First-principles data

GeO₆PbSiSr (No. 47) by DFT (PBE) (remark: doubtful: it includes the strain energy of another functional's geometry) → ΔE_mix vs. P4/mmm SrPbGe₂O₆ and P4/mmm SrPbSi₂O₆ 2.297 meV per atom